Calculated properties

Si3P3H (space group Pnma) by r2SCAN → electronic contribution to the dielectric constant 6.86, lowest zone-centre optical mode frequency 40 1/cm, maximum phonon frequency ω_max at Γ (with NAC) 2241 1/cm, dielectric factor 1/ε∞ − 1/ε0 in the Fröhlich coupling 0.0195
theta-Al2O3 (space group C2/m) by r2SCAN → electronic contribution to the dielectric constant 2.97, lowest zone-centre optical mode frequency 198 1/cm, maximum phonon frequency ω_max at Γ (with NAC) 961 1/cm [observed: Al2O3 (R-3c): electronic permittivity = 3.1 (single crystal, 300 K)]
SmMn2O5 mullite by PBEsol+U → electronic contribution to the dielectric constant 6.29, lowest zone-centre optical mode frequency 101 1/cm, maximum phonon frequency ω_max at Γ (with NAC) 688 1/cm, lowest polar transverse optical phonon frequency ωTO 152 1/cm, birefringence Δn at zero frequency 0.49
Y4Al2O9 (space group P21/c) by r2SCAN0 → electronic contribution to the dielectric constant 3.16, lowest zone-centre optical mode frequency 77 1/cm, maximum phonon frequency ω_max at Γ (with NAC) 944 1/cm
Bi3S4Cl (space group P21/m) by r2SCAN → electronic contribution to the dielectric constant 8.82, lowest zone-centre optical mode frequency 10 1/cm, maximum phonon frequency ω_max at Γ (with NAC) 309 1/cm, average frequency of the IR-active modes 14 1/cm
CsSmSiS4 (space group P212121) by HSEsol → electronic contribution to the dielectric constant 4.26, lowest zone-centre optical mode frequency 19 1/cm, maximum phonon frequency ω_max at Γ (with NAC) 597 1/cm
CuSi2P3 (space group Cmc21) by HSEsol → electronic contribution to the dielectric constant 11.10, lowest zone-centre optical mode frequency 88 1/cm, maximum phonon frequency ω_max at Γ (with NAC) 558 1/cm
Ca3HgTi4O12 (space group P42mc) by r2SCANh → electronic contribution to the dielectric constant 5.59, lowest zone-centre optical mode frequency -129 1/cm, maximum phonon frequency ω_max at Γ (with NAC) 827 1/cm
rutile TiO2 (space group P42/mnm) by HSE06 → electronic contribution to the dielectric constant 6.01, lowest zone-centre optical mode frequency 74 1/cm, maximum phonon frequency ω_max at Γ (with NAC) 828 1/cm [observed: electronic permittivity = 7.37 (rutile, weighted mean over directions)]
Cs4NaLu3Ta2O12 (space group P21212) by r2SCANh → electronic contribution to the dielectric constant 3.32, lowest zone-centre optical mode frequency 9 1/cm, maximum phonon frequency ω_max at Γ (with NAC) 723 1/cm
Ba9La2Ti12O36 (space group Cm) by r2SCAN → electronic contribution to the dielectric constant 5.45, lowest zone-centre optical mode frequency 62 1/cm, maximum phonon frequency ω_max at Γ (with NAC) 807 1/cm, average frequency of the IR-active modes 111 1/cm
SnBrF (space group Pnma) by r2SCAN → electronic contribution to the dielectric constant 4.05, lowest zone-centre optical mode frequency -28 1/cm, maximum phonon frequency ω_max at Γ (with NAC) 376 1/cm
AlN (space group Pmn21) by r2SCAN → electronic contribution to the dielectric constant 4.16, lowest zone-centre optical mode frequency 159 1/cm, maximum phonon frequency ω_max at Γ (with NAC) 948 1/cm, average frequency of the IR-active modes 642 1/cm [observed: AlN (P63mc): electronic permittivity = 4.6]
Cr2P2O7 (space group C2/c) by PBEsol+U → electronic contribution to the dielectric constant 3.22, minimum optical vibrational frequency 89 1/cm, maximum phonon frequency ω_max at Γ (with NAC) 1264 1/cm, dielectric factor 1/ε∞ − 1/ε0 in the Fröhlich coupling 0.158
NaReO4 (space group Cmcm) by r2SCANh → electronic contribution to the dielectric constant 2.44, lowest zone-centre optical mode frequency 48 1/cm, maximum phonon frequency ω_max at Γ (with NAC) 1043 1/cm
La4O4(O2)3 (space group C2/m) by HSE06, on the structure from r2SCAN+rVV10 → electronic contribution to the dielectric constant 4.63
HfWO5 (space group P-1) by r2SCANh → electronic contribution to the dielectric constant 4.68, lowest zone-centre optical mode frequency 81 1/cm, maximum phonon frequency ω_max at Γ (with NAC) 998 1/cm
Na3Li3Lu4O9 (space group P2/m) by HSE06 → electronic contribution to the dielectric constant 3.20, lowest zone-centre optical mode frequency 12 1/cm, maximum phonon frequency ω_max at Γ (with NAC) 785 1/cm
Bi3AlO6 (space group Cmc21) by r2SCANh → electronic contribution to the dielectric constant 5.01, lowest zone-centre optical mode frequency -102 1/cm, maximum phonon frequency ω_max at Γ (with NAC) 817 1/cm
CaTa3ON5 (space group Iba2) by HSE06 → electronic contribution to the dielectric constant 7.79, lowest zone-centre optical mode frequency 57 1/cm, maximum phonon frequency ω_max at Γ (with NAC) 920 1/cm
InSb2Se4I (space group C2/m) by r2SCAN → electronic contribution to the dielectric constant 11.14, lowest zone-centre optical mode frequency 32 1/cm, maximum phonon frequency ω_max at Γ (with NAC) 203 1/cm, average frequency of the IR-active modes 44 1/cm
Hf3Ti2GeO12 (space group I41/a) by r2SCAN → electronic contribution to the dielectric constant 5.03, lowest zone-centre optical mode frequency 41 1/cm, maximum phonon frequency ω_max at Γ (with NAC) 830 1/cm
HgZnSi2As4 (space group I-4) by HSEsol → electronic contribution to the dielectric constant 11.79, lowest zone-centre optical mode frequency 52 1/cm, maximum phonon frequency ω_max at Γ (with NAC) 419 1/cm
Na2CuTiO4 (space group C2/m) by HSE06, on the structure from r2SCAN+U → electronic contribution to the dielectric constant 4.06